GaAs, Ta-for-Ga substitution, charge +2, atom: As with 1 Ta at 2.47 Å and 3 Ga at 2.53 Å, 2.5 Å from the defect by PBEsol ΔSCF on r2SCAN geometries (remark: such values missed their lab check; one k-point can split like atoms by about 0.3 eV; less sure, as charge may have moved towards the hole) -> change in arsenic 3d binding energy from its perfect-crystal value 0.44 eV
Al2O3/In0.5Ga0.5As(001) stack (As-terminated substrate), As atom (bonded to 3 As at 2.47 to 2.49 Å; 0.1 Å from the defect's centre; 8.4 Å into the In0.5Ga0.5As from the interface) at a Ga vacancy (charge +1; 8.4 Å into the In0.5Ga0.5As from the interface) in a stack by HSE06 ΔSCF (remark: atoms' shifts narrowly missed their lab check; one small model of the interface; the alloy is an ordered stand-in; atoms move off their sites) -> As 3d BE shift vs. the same atom without the defect 1.42 eV
AlAs, O–H defect pair (O_As–H_i), charge 0, atom: As with 4 Al at 2.47 to 2.50 Å, 3.8 Å from the defect by PBEsol ΔSCF on r2SCAN geometries (remark: such values missed their lab check; one k-point can split like atoms by about 0.3 eV) -> change in arsenic 3d binding energy from its perfect-crystal value 0.11 eV
4H-SiC [P63mc], As on Si's site next to Cl on C's site, 4H polytype, charge +2, on the Si site with 4 C at 1.89 to 1.90 Å and the C site with 4 Si at 1.89 Å, atom: As with 3 C at 1.91 to 1.92 Å and 2 Si at 2.47 Å, part of the defect by PBEsol ΔSCF on r2SCAN geometries (remark: such values missed their lab check) -> As 3d core-level binding energy shift relative to substitutional As on the Si site in charge state +1 -1.20 eV
CuAu-type In0.5Ga0.5As, Be–H defect pair (Be_Ga–H_i), In and Ga in alternate (001) planes (the real alloy is mostly random), charge 0, atom: As with 1 Be at 2.22 Å, 1 Ga at 2.46 Å and 2 In at 2.62 Å, 2.2 Å from the defect by HSE06 ΔSCF on r2SCAN geometries (remark: such values missed their lab check; one k-point can split like atoms by about 0.3 eV) -> change in arsenic 3d binding energy from its perfect-crystal value -0.13 eV